| compound | case | theory | remark | result |
|---|---|---|---|---|
| H interstitial in amorphous InGaZnO4 (cooling rate 3 K/ps) | 168-atom sample no. 3 | DD-PBE0 | a learned potential made the glass; not checked against measurements | (+1/-1) CTL below the CBM (minimum-energy site for each charge, hydridic H only at -1) -0.50 eV; +1/-1 transition level depth below the conduction band edge, from the global-minimum site of each charge state -0.15 eV |
| an interstitial O2 molecule in amorphous In-Ga-Zn oxide (In:Ga:Zn = 1:2:1) | at a site beside a void where it rests at charge 0 as a triplet O2 molecule, with O bonded to no metal, and O bonded to no metal | DFT-HSE06 | a learned potential made the glass; not checked against measurements, and a related check on crystals missed; one site in one model | (0/-2) level's depth below the conduction band minimum 0.59 eV; (0/-1) level's depth below the conduction band minimum 0.79 eV; (-1/-2) level's depth below the conduction band minimum 0.40 eV |
| N_O in amorphous In-Ga-Zn-O (In:Ga:Zn = 1:3:2) | at an O site originally bonded to Ga at 1.85 Å, In at 2.06 Å, In at 2.12 Å, Zn at 2.47 Å | DFT-r2SCAN | a learned potential made the glass; not checked against measurements, and a related check on crystals missed; the RPA puts such levels lower in energy; one site in one model | (+1/-1) level's depth below the conduction band minimum 1.11 eV |
| N on O's site in amorphous In2O3 | at an O site originally bonded to In at 2.02 Å, In at 2.10 Å, In at 2.16 Å | DFT-r2SCAN | a learned potential made the glass; not checked against measurements, and a related check on crystals missed; a single hole may be bound too weakly; one site in one model | (+1/0) level's depth below the conduction band minimum 0.44 eV; (+1/0) level relative to the valence band maximum 0.74 eV |
| oxygen interstitial defect in a-In-Zn-O, In/Zn = 2/1 | at a site where it rests at charge 0 as a peroxide ion, with O bonded to Zn at 2.03 Å, In at 2.18 Å, Zn at 2.44 Å, and O bonded to Zn at 2.09 Å, In at 2.28 Å, In at 2.56 Å | HISS | a learned potential made the glass; not checked against measurements, and a related check on crystals missed; a single hole may be bound too weakly; one site in one model | (0/-1) level's depth below the conduction band minimum 0.23 eV; (-1/-2) level's depth below the conduction band minimum 1.18 eV; (0/-1) level relative to the valence band maximum 2.60 eV; (-1/-2) level relative to the valence band maximum 1.66 eV |